Calculations on rhombohedral Y$_2$C (10$\bar{1}$4) on hexagonal InN (10$\bar{1}$0), coincidence cell 3 with r²SCAN+rVV10 with HSE06 band edges (remark: this method failed a lab check: a barrier's change between two metals on one substrate) yield an electron barrier height of -1.16 eV and a hole barrier height of 1.84 eV. With r²SCAN+rVV10 with HSE06 band edges, we obtain for a Ni (111) coating on BiOCl (001) an electron barrier height of -0.0720 eV. Calculations on Tl (0001)/1L-GeS with r²SCAN+rVV10 with HSE06 band edges (remark: this method failed a lab check: a barrier's change between two contacts, against spectra) yield an electron barrier height of 0.685 eV and a hole barrier height of 1.71 eV. Calculations on CuAu-I-type MnPt (110) on tetragonal CdZnTe$_2$ (100) [zincblende (110)] with r²SCAN+rVV10 with HSE06 band edges (remark: this method failed a lab check: a barrier's change between two metals on one substrate) yield an electron barrier height of 0.286 eV and a hole barrier height of 1.24 eV. Calculations on a Lu$_3$Si$_5$/AlGaAs$_2$ (110) Schottky junction with r²SCAN with HSE06 band edges (remark: this method failed a lab check: a barrier's change between two contacts on one III–V crystal; this method failed a lab check: a barrier's change between two nitrides or other such compounds on Si or Ge) yield an electron barrier height of 0.761 eV and a hole barrier height of 0.978 eV. With r²SCAN+rVV10 with HSE06 band edges, we obtain for Pnma Ni2Si(100) on P21 HfZrO4(001) [ferroelectric hafnia (100)] (remark: this method failed a lab check: a barrier's change between two metals on one substrate) an electron barrier height of 1.90 eV and a hole barrier height of 3.82 eV. With r²SCAN+rVV10 with HSE06 band edges, we obtain for face-centered cubic Ag (111) on rhombohedral InGaZnO$_4$ (11$\bar{2}$0) (remark: this method failed a lab check: a barrier's change between two metals on one substrate) an electron barrier height of 0.525 eV and a hole barrier height of 2.46 eV. Calculations on Fm-3m Au(100) on Pnma BaCO3(101), fit 2 with r²SCAN+rVV10 with HSE06 band edges (remark: this method failed a lab check: a barrier's change between two metals on one substrate) yield an electron barrier height of 3.61 eV and a hole barrier height of 2.66 eV. Calculations on face-centered cubic Ag (110) on monoclinic As$_2$Se$_3$ (010) with r²SCAN+rVV10 with HSE06 band edges (remark: this method failed a lab check: a barrier's change between two metals on one substrate) yield an electron barrier height of 0.862 eV and a hole barrier height of 1.10 eV. With r²SCAN+rVV10 with HSE06 band edges, we obtain for tetragonal Ti$_5$Si$_4$ (001) on NaCl-type KH (110) (remark: this method failed a lab check: a barrier's change between two metals on one substrate) an electron barrier height of 1.05 eV and a hole barrier height of 3.46 eV. With r²SCAN+rVV10 with HSE06 band edges, we obtain for P6/mmm AlB2(10-12) on I-42d AgGaTe2(110) (remark: this method failed a lab check: a barrier's change between two metals on one substrate) an electron barrier height of 0.497 eV and a hole barrier height of 0.562 eV. With r²SCAN+rVV10 with HSE06 band edges, we obtain for a Cu (001) coating on corundum-type In$_2$O$_3$ (0001) an electron barrier height of -0.480 eV. With r²SCAN with HSE06 band edges, we obtain for a TiSi/InGaAs$_2$ (110) Schottky junction (remark: this method failed a lab check: a barrier's change between two contacts on one III–V crystal; this method failed a lab check: a barrier's change between two nitrides or other such compounds on Si or Ge) an electron barrier height of -0.0641 eV and a hole barrier height of 0.583 eV. Calculations on hexagonal Mg (10$\bar{1}$1) on post-perovskite CaPtO$_3$ (011) with r²SCAN+rVV10 with HSE06 band edges (remark: this method failed a lab check: a barrier's change between two metals on one substrate) yield an electron barrier height of 0.780 eV and a hole barrier height of 2.33 eV. Calculations on face-centered cubic Pt (111) on SiO$_2$ (101) [I$\bar{4}$2d] with r²SCAN+rVV10 with HSE06 band edges (remark: this method failed a lab check: a barrier's change between two metals on one substrate) yield an electron barrier height of 3.99 eV and a hole barrier height of 3.84 eV. Measurements on Pt on SiO2 (amorphous) find a Schottky barrier for electrons of 4.3 eV (film, 300 K, photoelectric threshold, metal into oxide, internal photoemission). With r²SCAN+rVV10 with HSE06 band edges, we obtain for Imm2 Cu2SnTe3(101) on Fm-3m HfO2(111) (remark: this method failed a lab check: a barrier's change between two metals on one substrate) an electron barrier height of 1.67 eV and a hole barrier height of 3.76 eV. With r²SCAN+rVV10 with HSE06 band edges, we obtain for P-6m2 WC(10-10) on F-43m InAs(110) (remark: this method failed a lab check: a barrier's change between two metals on one substrate) an electron barrier height of -0.529 eV and a hole barrier height of 0.820 eV. Calculations on α-Al (111) on trigonal CaCd$_2$P$_2$ (0001) with r²SCAN+rVV10 with HSE06 band edges (remark: this method failed a lab check: a barrier's change between two metals on one substrate) yield an electron barrier height of 1.23 eV and a hole barrier height of 0.384 eV. Calculations on Fm-3m NbN(100) on Fm-3m CaS(100) with r²SCAN+rVV10 with HSE06 band edges (remark: this method failed a lab check: a barrier's change between two metals on one substrate) yield an electron barrier height of 0.535 eV and a hole barrier height of 2.86 eV. With r²SCAN+rVV10 with HSE06 band edges, we obtain for cubic Pd$_3$Sn (111) on rhombohedral ZnPtF$_6$ (01$\bar{1}$2) (remark: this method failed a lab check: a barrier's change between two metals on one substrate) an electron barrier height of 0.683 eV and a hole barrier height of 3.58 eV. With r²SCAN+rVV10 with HSE06 band edges, we obtain for Fm-3m VH2(110) on R-3c Ba3W2O9(01-12) (remark: this method failed a lab check: a barrier's change between two metals on one substrate) an electron barrier height of 0.654 eV and a hole barrier height of 4.27 eV. With r²SCAN+rVV10 with HSE06 band edges, we obtain for fcc Ni (100) on tetragonal MnF$_2$ (100) (remark: this method failed a lab check: a barrier's change between two metals on one substrate) an electron barrier height of 3.01 eV and a hole barrier height of 1.80 eV. With r²SCAN+rVV10 with HSE06 band edges, we obtain for face-centered cubic Au (111) on wolframite-type ZnWO$_4$ (010) (remark: this method failed a lab check: a barrier's change between two metals on one substrate) an electron barrier height of 1.47 eV and a hole barrier height of 2.87 eV. With r²SCAN+rVV10 with HSE06 band edges, we obtain for hexagonal Ti (0001) on monoclinic CaGa$_4$O$_7$ (110), coincidence cell 2 (remark: this method failed a lab check: a barrier's change between two metals on one substrate) an electron barrier height of 0.0783 eV and a hole barrier height of 4.41 eV. Calculations on fcc Cu (111) on trigonal AlPO$_4$ (0001) with r²SCAN+rVV10 with HSE06 band edges (remark: this method failed a lab check: a barrier's change between two metals on one substrate) yield an electron barrier height of 3.19 eV and a hole barrier height of 4.65 eV. With r²SCAN+rVV10 with HSE06 band edges, we obtain for P4/mmm TiAl(110) on F-43m BeSe(110) (remark: this method failed a lab check: a barrier's change between two metals on one substrate) an electron barrier height of 1.20 eV and a hole barrier height of 2.14 eV. Calculations on orthorhombic ScGe$_2$ (010) on orthorhombic CuSbS$_2$ (001) with r²SCAN+rVV10 with HSE06 band edges (remark: this method failed a lab check: a barrier's change between two metals on one substrate) yield an electron barrier height of 0.314 eV and a hole barrier height of 1.33 eV. Calculations on cubic ScAl$_3$ (110) on rhombohedral RbDyS$_2$ (10$\bar{1}$4) with r²SCAN+rVV10 with HSE06 band edges (remark: this method failed a lab check: a barrier's change between two metals on one substrate; 4f levels left out) yield an electron barrier height of 0.499 eV and a hole barrier height of 2.64 eV. With r²SCAN+rVV10 with HSE06 band edges, we obtain for Fm-3m Pd(100) on P-3m1 Ba3MgNb2O9(01-11) (remark: this method failed a lab check: a barrier's change between two metals on one substrate) an electron barrier height of 1.37 eV and a hole barrier height of 2.89 eV. With r²SCAN+rVV10 with HSE06 band edges, we obtain for cubic NiAl (110) on rhombohedral RbLuO$_2$ (10$\bar{1}$4), coincidence cell 3 (remark: this method failed a lab check: a barrier's change between two metals on one substrate) an electron barrier height of 2.57 eV and a hole barrier height of 2.60 eV. Calculations on tetragonal CoGa$_3$ (111) on cubic BN (111)B with r²SCAN+rVV10 with HSE06 band edges (remark: this method failed a lab check: a barrier's change between two metals on one substrate) yield an electron barrier height of 4.17 eV and a hole barrier height of 1.62 eV. Calculations on cubic VN (100) on hexagonal YSF (10$\bar{1}$0) with r²SCAN+rVV10 with HSE06 band edges (remark: this method failed a lab check: a barrier's change between two metals on one substrate) yield an electron barrier height of 0.217 eV and a hole barrier height of 3.32 eV.